PET-OMAD-S (machine-learned potential) predicts that GaAl3As3Bi in R3m has a stiffness matrix element C44 of 26.87 GPa, a Poisson's ratio (Voigt–Reuss–Hill average) of 0.278, a speed of sound (longitudinal, polycrystalline) of 4.464 km/s, a speed of sound (shear waves, polycrystal) of 2.474 km/s and an elastic Debye temperature θD of 281.0 K.

PET-OMat-S (machine-learned potential) gives FeLaSi₃ in #42 a mean atomic volume of 17.1 Å3/atom.

r²SCAN gives ordered HfTe₀.₅Se₀.₅ in #7 a mean atomic volume of 21.5 Å3/atom.

GGA-PBEsol gives Y₂Se₂Te in #71 (remark: without LO-TO splitting) a highest phonon wavenumber at q = 0 (without LO–TO splitting) of 199 cm⁻¹.

HSE06+D3 gives SO₂Cl₂ in #43 (at 2 GPa) (remark: doubtful: it relaxed to a cell whose proportions differ from the given one's by over 8%) a frequency of the lowest Γ-point optical mode (negative values denote imaginary frequencies) of -39.10 cm⁻¹.

r²SCAN predicts that SnMg₃BaN₄ in #8 has a frequency of the lowest Γ-point optical mode (negative values denote imaginary frequencies) of 70.64 cm⁻¹, an average ε∞ of 5.902 and a mean long-wavelength refractive index of 2.429.

DFT-LDA predicts that SnCaAs₂ in #122 (remark: without LO-TO splitting) has a highest phonon wavenumber at q = 0 (without LO–TO splitting) of 244 cm⁻¹.

DD-r2SCANH gives SnZrCl6 in R-3 (+0.8% uniaxial strain along [0001]) a calculated minimum direct band gap of 4.230 eV.

DFT-LDA gives Ru₂VSi in #225 (at 2.5 GPa) (remark: not the ground state) a mean atomic volume of 12.4 Å3/atom.

rVV10 gives TiHfSe₂Te₂ in #6 (+1% biaxial strain in the (100) plane) a mean atomic volume of 27.3 Å3/atom.

BLYP gives ZnMoNb₂ in #123 a density of states within about 0.2 eV of the Fermi energy of 0.594 states/eV per atom.

HSE gives Be₄CsP₃ in #123 (at 16 GPa) a volume change of -17.60 %.

GGA-PBEsol gives Ca2LaTaO6 in R-3 a reciprocal of the direction-averaged inverse hole effective mass of 2.751 m₀, a shear modulus (VRH average) of 63.01 GPa, a Young's modulus (Voigt–Reuss–Hill average) of 163.2 GPa, a stiffness matrix element C11 of 246.5 GPa and a stiffness matrix element C12 of 114.3 GPa.

HSE predicts that Pd₂ZrMg in #225 has a density of states within about 0.2 eV of the Fermi energy of 0.487 states/eV per atom and a mean magnitude of the group velocity on the Fermi surface of 6.771 10⁵ m/s.

SOGGA gives AlAuTe₂ in #122 a bulk modulus K of 59 GPa.

PET-OMAD-S (machine-learned potential) gives ordered InP₀.₂As₀.₈ in #82 a shear modulus (VRH average) of 26.48 GPa, a Young's modulus (Voigt–Reuss–Hill average) of 68.52 GPa, a stiffness matrix element C11 of 84.23 GPa, a stiffness matrix element C12 of 37.39 GPa, a stiffness matrix element C13 of 44.15 GPa and a stiffness matrix element C33 of 78.02 GPa.

r2SCAN-L predicts that Ca3Fe2O5 in Immm has a total magnetic moment per atom of 0.65 μB per atom.

vdW-DF-cx gives AgKF₂ in #194 (+1.5% biaxial strain in the (11-20) plane) a mean atomic volume of 16.9 Å3/atom.

GGA-PBEsol predicts that TaRuZnNi in Pmmm (remark: without LO-TO splitting) has a highest phonon wavenumber at q = 0 (without LO–TO splitting) of 259 cm⁻¹.

r²SCAN predicts that ScTiAg in P4/nmm has a density of states within about 0.2 eV of the Fermi energy of 0.983 states/eV per atom, an unscreened plasma energy averaged over polarisation directions of 3.842 eV, an in-plane Drude plasma frequency of 4.263 eV, an intraband plasma energy for polarisation parallel to the c axis of 2.818 eV, a direction-averaged ρλ of 11.97 10⁻¹⁶ Ω m² and a ρ0λ within the basal plane of 9.606 10⁻¹⁶ Ω m².

DFT-LDA predicts that Al₂GaCuIr₂Ti₃ in #38 has a density of states within about 0.2 eV of the Fermi energy of 0.465 states/eV per atom.

PET-OMat-S (machine-learned potential) predicts that Ga₄HgSb₄Te in #160 has a mean atomic volume of 31.3 Å3/atom.

GGA-PBEsol predicts that ZnMgLi₂As₂ in #115 (remark: without LO-TO splitting) has a highest phonon wavenumber at q = 0 (without LO–TO splitting) of 407 cm⁻¹.

PET-OMAD-S (machine-learned potential) gives In₂Pt₂CdMg in #115 (-1% biaxial strain in the (001) plane) a mean atomic volume of 21.0 Å3/atom.